DFT results

* WIr₂Co intermetallic (#139): WC (remark: doubtful: it includes the strain energy of another functional's geometry) energy relative to the Amm2 structure 50.79 meV/atom